[r2SCAN+rVV10] a single Mo adatom on Mo(110): shortest interatomic distance to Mo at the top of the lowest hopping barrier = 2.33 Å, transition-state height above the clean surface's topmost atom, for the lowest-barrier hop = 1.83 Å, q_Bader at the saddle point of the easiest hop = -0.07 e, magnitude of the adatom's Hirshfeld spin moment at the transition state of the lowest-barrier hop = 0.00 μ_B